r2SCAN+rVV10 predicts that the reaction Te-O + NH3 → Te-NH2 + H-O of one molecule with one Te-O bond in amorphous TeO2 (at one 1.95 Å bond picked for a low transition state, with the attacked Te bonded to 4 O, and the leaving O to 2 Te at an angle of 134° to the bond) (remark: this method missed its lab check on reaction energies; a learned potential made the glass; other bonds change too) has a reaction free energy (25 °C, 1 bar of each gas) of 0.66 eV, a reaction free energy (400 °C, 1 bar of each gas) of 1.26 eV and a reaction free energy (900 °C, 1 bar of each gas) of 2.02 eV.
r2SCAN+rVV10 predicts that the reaction Ti-O + NH3 → Ti-NH2 + H-O of one molecule with one Ti-O bond in amorphous phase of SrTiO$_3$ (attack on Ti in one TiO4 unit, breaking a representative 1.78 Å bond to O with 1 Ti and 3 Sr neighbors at 99°, 108° and 133° to that bond) (remark: this method missed its lab check on reaction energies; a learned potential made the glass; other bonds change too; the search is unsure in glasses with a metal; the attacked bond doesn't fully break) has a reaction free energy (25 °C, 1 bar of each gas) of 1.99 eV, a reaction free energy (400 °C, 1 bar of each gas) of 2.64 eV and a reaction free energy (900 °C, 1 bar of each gas) of 3.47 eV.
r2SCAN+rVV10 predicts that the reaction Hf-O + H2S → Hf-SH + H-O of one molecule with one Hf-O bond in amorphous phase of HfSiO$_4$ (at one representative 2.07 Å Hf–O bond, attacked Hf coordinated by 6 O, leaving O by 1 Si and 2 Hf at 100° and 141° to that bond) (remark: this method missed its lab check on reaction energies; a learned potential made the glass; other bonds change too; the search is unsure in glasses with a metal; the attacked bond doesn't fully break) has a reaction free energy (25 °C, 1 bar of each gas) of 1.48 eV, a reaction free energy (400 °C, 1 bar of each gas) of 2.17 eV and a reaction free energy (900 °C, 1 bar of each gas) of 3.05 eV.
r2SCAN+rVV10 gives the reaction Ge-Se + HF → Ge-F + H-Se of one molecule with one Ge-Se bond in amorphous phase of GeSe (single site selected for low E$_{TS}$, d(Ge–Se) = 2.37 Å, θ(Ge–Se–Ge) = 113°, attacked Ge bonded to 2 Se + 2 Ge, leaving Se to 2 Ge) (remark: this method missed its lab check on reaction energies; a learned potential made the glass; the attacked bond doesn't fully break) a reaction free energy (25 °C, 1 bar of each gas) of 0.48 eV, a reaction free energy (400 °C, 1 bar of each gas) of 0.97 eV and a reaction free energy (900 °C, 1 bar of each gas) of 1.60 eV.
r2SCAN+rVV10 predicts that the reaction Hf-O + NH3 → Hf-NH2 + H-O of one molecule with one Hf-O bond in amorphous phase of Hf$_2$Si$_2$O$_5$N$_2$ (for a single Hf–O bond of 2.03 Å chosen as representative, the attacked Hf having 5 O and 1 N nearest neighbours and the leaving O having 1 Si and 2 Hf, at 84° and 131° to the bond) (remark: this method missed its lab check on reaction energies; a learned potential made the glass; other bonds change too; the search is unsure in glasses with a metal; the attacked bond doesn't fully break) has a reaction free energy (25 °C, 1 bar of each gas) of 1.92 eV, a reaction free energy (400 °C, 1 bar of each gas) of 2.59 eV and a reaction free energy (900 °C, 1 bar of each gas) of 3.43 eV.
r2SCAN+rVV10 predicts that the reaction Si-H + HCl → Si-Cl + H2 of one molecule with one Si-H bond in hydrogenated a-SiCN containing 21 atom % H (Si$_{46}$N$_{32}$C$_{26}$H$_{28}$ supercell) (for a single 1.5 Å bond judged typical, the attacked silicon binding hydrogen at 1.50 Å and three carbon atoms at 1.78, 1.82 and 1.97 Å, the leaving hydrogen binding 1 Si) (remark: this method missed its lab check on reaction energies; the glass is a bond-switching model; this glass's gap and easiest reactions may be those of defects) has a Gibbs free energy of reaction at 25 °C with the byproduct released to the gas phase and each gas at 1 bar of -0.98 eV, a Gibbs free energy of reaction at 400 °C with the byproduct released to the gas phase and each gas at 1 bar of -0.88 eV and a Gibbs free energy of reaction at 900 °C with the byproduct released to the gas phase and each gas at 1 bar of -0.78 eV.
r2SCAN+rVV10 predicts that the reaction P-O + HBr → P-Br + H-O of one molecule with one P-O bond in amorphous phosphosilicate with a 1:8 phosphorus-to-silicon atom ratio (represented by Si$_{32}$P$_4$O$_{74}$) (for cleavage of one typical 1.54 Å bond between the P under attack (bound to 4 O) and the departing O (bound to 1 P and 1 Si, bond angle 157°)) (remark: this method missed its lab check on reaction energies; the glass is a bond-switching model) has a reaction free energy (25 °C, 1 bar of each gas) of 1.69 eV, a reaction free energy (400 °C, 1 bar of each gas) of 2.27 eV and a reaction free energy (900 °C, 1 bar of each gas) of 3.00 eV.
r2SCAN+rVV10 gives the reaction Si-O + NH3 → Si-NH2 + H-O of one molecule with one Si-O bond in amorphous phase of Y$_2$Si$_2$O$_7$ (at one 1.61 Å bond of the attacked SiO4 unit, selected for low transition-state energy, the leaving O bound to 1 Si and 2 Y at 88° and 141° from the bond) (remark: this method missed its lab check on reaction energies; a learned potential made the glass; other bonds change too; the search is unsure in glasses with a metal; the attacked bond doesn't fully break) a reaction free energy (25 °C, 1 bar of each gas) of 0.58 eV, a reaction free energy (400 °C, 1 bar of each gas) of 1.20 eV and a reaction free energy (900 °C, 1 bar of each gas) of 1.97 eV.
r2SCAN+rVV10 gives the reaction P-O + CH3OH → P-OCH3 + H-O of one molecule with one P-O bond in borophosphosilicate glass with three B and two P to 14 Si (modelled as Si28B6P4O75) (at one 1.58 Å bond picked for a low transition state, with the attacked P bonded to 4 O, and the leaving O to 1 P and 1 Si at an angle of 137° to the bond) (remark: this method missed its lab check on reaction energies; the glass is a bond-switching model) a reaction free energy (25 °C, 1 bar of each gas) of -0.06 eV, a reaction free energy (400 °C, 1 bar of each gas) of 0.59 eV and a reaction free energy (900 °C, 1 bar of each gas) of 1.40 eV.
r2SCAN+rVV10 gives the reaction Se-Se + H2 → Se-H + H-Se of one molecule with one Se-Se bond in amorphous phase of As$_2$Se$_3$ (one 2.37 Å Se–Se bond picked for a low transition state, attacked Se bonded to 1 Se and 1 As, leaving Se bonded to 1 Se and 1 As at 86° to the bond) (remark: this method missed its lab check on reaction energies; a learned potential made the glass) a reaction free energy (25 °C, 1 bar of each gas) of 0.48 eV, a reaction free energy (400 °C, 1 bar of each gas) of 0.93 eV and a reaction free energy (900 °C, 1 bar of each gas) of 1.53 eV.
r2SCAN+rVV10 predicts that the reaction Zr-O + HBr → Zr-Br + H-O of one molecule with one Zr-O bond in amorphous phase of Zr$_2$Al$_2$O$_7$ (one 2.17 Å Zr–O bond picked for a low transition state and a low product, attacked Zr bonded to 7 O, leaving O bonded to 1 Al and 2 Zr at 99° and 138° to the bond) (remark: this method missed its lab check on reaction energies; a learned potential made the glass; other bonds change too; the search is unsure in glasses with a metal; the molecule falls apart with no barrier; the attacked bond doesn't fully break) has a reaction free energy (25 °C, 1 bar of each gas) of 0.42 eV, a reaction free energy (400 °C, 1 bar of each gas) of 1.02 eV and a reaction free energy (900 °C, 1 bar of each gas) of 1.80 eV.
r2SCAN+rVV10 predicts that the reaction Si-O + HCl → Si-Cl + H-O of one molecule with one Si-O bond in amorphous Al2SiO5 (at one 1.6 Å bond picked for a low transition state, with the attacked Si bonded to 4 O, and the leaving O to 1 Si and 1 Al at an angle of 115° to the bond) (remark: this method missed its lab check on reaction energies; a learned potential made the glass; other bonds change too; the search is unsure in glasses with a metal; the molecule falls apart with no barrier; the attacked bond doesn't fully break) has a reaction free energy (25 °C, 1 bar of each gas) of 0.97 eV, a reaction free energy (400 °C, 1 bar of each gas) of 1.55 eV and a reaction free energy (900 °C, 1 bar of each gas) of 2.30 eV.
r2SCAN+rVV10 predicts that the reaction Ta-N + H2 → Ta-H + H-N of one molecule with one Ta-N bond in amorphous phase of Ta$_3$N$_5$ (for one 2.01 Å bond chosen as representative, with 6 N around the Ta under attack and 4 Ta around the leaving N, at 87°, 94° and 152° to the bond) (remark: this method missed its lab check on reaction energies; a learned potential made the glass; other bonds change too; the search is unsure in glasses with a metal; the attacked bond doesn't fully break) has a reaction free energy (25 °C, 1 bar of each gas) of 1.71 eV, a reaction free energy (400 °C, 1 bar of each gas) of 2.23 eV and a reaction free energy (900 °C, 1 bar of each gas) of 2.94 eV.
r2SCAN+rVV10 gives the reaction Si-O + NH3 → Si-NH2 + H-O of one molecule with one Si-O bond in amorphous phase of TiSi$_2$O$_6$ (at a 1.6 Å scissile bond chosen as representative, where the attacked silicon has 4 O ligands and the leaving oxygen binds 1 Si and 2 Ti at 100° and 151° to the bond) (remark: this method missed its lab check on reaction energies; a learned potential made the glass; other bonds change too; the search is unsure in glasses with a metal; the attacked bond doesn't fully break; includes a lasting rearrangement of the glass) a reaction free energy (25 °C, 1 bar of each gas) of 1.12 eV, a reaction free energy (400 °C, 1 bar of each gas) of 1.78 eV and a reaction free energy (900 °C, 1 bar of each gas) of 2.62 eV.
r2SCAN+rVV10 gives the reaction Si-N + HBr → Si-Br + H-N of one molecule with one Si-N bond in a-SiBCN containing 8 at.% H (Si$_{28}$B$_{24}$N$_{54}$C$_8$H$_{10}$ cell) (at one 1.66 Å bond picked as typical, with the attacked Si bonded to 3 N and 1 C, and the leaving N to 1 B and 1 Si at an angle of 144° to the bond) (remark: this method missed its lab check on reaction energies; the glass is a bond-switching model; other bonds change too; this glass's gap and easiest reactions may be those of defects; the molecule splits at another bond first; the attacked bond doesn't fully break) a reaction free energy (25 °C, 1 bar of each gas) of 3.27 eV, a reaction free energy (400 °C, 1 bar of each gas) of 3.93 eV and a reaction free energy (900 °C, 1 bar of each gas) of 4.79 eV.
r2SCAN+rVV10 predicts that the reaction Si-O + H2 → Si-H + H-O of one molecule with one Si-O bond in a-SiOₓ (x = 1.75, Si$_{40}$O$_{70}$ model) (attack on Si bonded to 4 O, cleaving one typical 1.62 Å bond to O that bridges 2 Si at 125°) (remark: this method missed its lab check on reaction energies; the glass is a bond-switching model) has a reaction free energy (25 °C, 1 bar of each gas) of 2.16 eV, a reaction free energy (400 °C, 1 bar of each gas) of 2.65 eV and a reaction free energy (900 °C, 1 bar of each gas) of 3.29 eV.
r2SCAN+rVV10 gives the reaction Si-Si + H2S → Si-SH + H-Si of one molecule with one Si-Si bond in hydrogenated amorphous silicon, with 10% H (modelled as H12Si108) (at one 2.29 Å bond picked as typical, with the attacked Si bonded to 1 H and 3 Si, and the leaving Si to 4 Si at angles of 103°, 113° and 123° to the bond) (remark: this method missed its lab check on reaction energies; a learned potential made the glass; other bonds change too; some cells of the glass have a lower form; the attacked bond doesn't fully break) a reaction free energy (25 °C, 1 bar of each gas) of 1.81 eV, a reaction free energy (400 °C, 1 bar of each gas) of 2.38 eV and a reaction free energy (900 °C, 1 bar of each gas) of 3.09 eV.
r2SCAN+rVV10 predicts that the reaction Si-C + HCl → Si-Cl + H-C of one molecule with one Si-C bond in amorphous hydrogenated silicon carbide (a-SiC:H) containing 42 at.% hydrogen (Si$_{40}$C$_{44}$H$_{60}$ model) (single typical site, bond length 1.88 Å, first shell of target Si: 4 C, of leaving C: 2 H and 2 Si, angles to the bond at C: 107°, 108°, 111°) (remark: this method missed its lab check on reaction energies; the glass is a bond-switching model) has a reaction free energy (25 °C, 1 bar of each gas) of 1.71 eV, a reaction free energy (400 °C, 1 bar of each gas) of 2.32 eV and a reaction free energy (900 °C, 1 bar of each gas) of 3.11 eV.